DFT results

Formula; System; Functional; Remark; Average distance between the defect Si atom and 2 neighboring Si atoms (64-site supercell, single k-point) [Å]; net μ_spin [Bohr magnetons]
diamond cubic Si; native Si interstitial, defect charge 0, Cs symmetry, near-C2v geometry; r2SCAN; the structure may be metastable in r2SCAN; 2.342; 0